Computed values

1. H at the asymmetric 60° grain boundary (-9 3 4)/(-5 -1 20) in C11b MoSi2, lowest configuration found in the search, areal density 3.32 solute atoms/nm²: r²SCAN (remark: not checked against measurements; the solute changed the boundary's structure) segregation energy from its most stable site in bulk MoSi2 (negative if bound) (mean per solute atom) -1.24 eV